Task: estimate the HSE06-D3(BJ)//r²SCAN+rVV10 result for the reaction [C7H17NO2Si]H* + Hf(NMe2)4 → [C7H17NO2Si]Hf(NMe2)3* + HNMe2 (Hf(NMe2)4 = tetrakis(dimethylamido)hafnium) at a full inhibitor layer of (3-aminopropyl)triethoxysilane (bound by APTES + H* → SiC7H18NO2* + C2H6O; 1.4 per nm²), less one molecule per cell, on amorphous SiO2 with 4.1 OH per nm² (1.45 nm² cell) (remark: not checked against measurements; one patch of a glass that a learned potential made; other bonds change too; the slab has a lower form).
Answer: ΔE_rxn (separated reactants → adsorbed products) -0.87 eV and overall energy change of reaction from isolated reactants to isolated products -0.25 eV